Simulation summary

Crystal, Symmetry, Theory, Remark, Lowest optical-branch frequency at the BZ center (negative for an imaginary mode) [cm⁻¹]
Mn2SSe2, R-3m, rVV10, -, 61.60
La4YGa5, "P4/mmm, tetragonal", PET-MAD-S 1.6 (machine-learned potential), doubtful: it relaxed to a cell whose proportions differ from the given one's by over 8%, 35.99
Hf2TiSi2, "P4/mbm, tetragonal", DFT (PBEsol), -, 95.43
Mg2CdZnSe4, P3m1, DFT (PBEsol), -, 33.60
Ag8Cu, R-3, MEAM (force field), -, 63.01
CdHg4SeTe4, Imm2, Stillinger-Weber (force field), -, 31.16
Zr2Ti3N5, "Immm, orthorhombic", PET-OMat-S (machine-learned potential), -, 117.9
InSb3STe5, "Cm, monoclinic", rVV10, -, 31.50
Ta3Mo8, "C2/m, monoclinic", EAM (force field), -, 112.7
NaLi4NBr2, R-3m, DFT (PBEsol), -, 68.95
LaAuZn2In, "I-4m2, tetragonal", SevenNet-l3i5 (machine-learned potential), -, 47.88
Ga2Al3As3Sb2, "I-4m2, tetragonal", DFT (PBEsol), -, 50.30
Zr2TaFe, "P4mm, tetragonal", DFT (PBEsol), -, 83.76
In2Ga2AsSb3, "P3m1, trigonal", DFT (PBEsol), -, 26.33
Fr2Se, "Fm-3m, cubic", PET-MAD-S 1.6 (machine-learned potential), -, 48.04
SrZnIn2Sn, "I4mm, tetragonal", DFT (PBEsol), -, 22.18